DFT results

rhombohedral CaYSe2 in R-3m, no. 166 / RPA@r2SCAN (remark: doubtful: it includes the strain energy of another functional's geometry) / heat of formation: -2.1 eV per atom
orthorhombic LaAuInGa2 in Imm2, no. 44 / DFT-r2SCAN / heat of formation: -0.7 eV per atom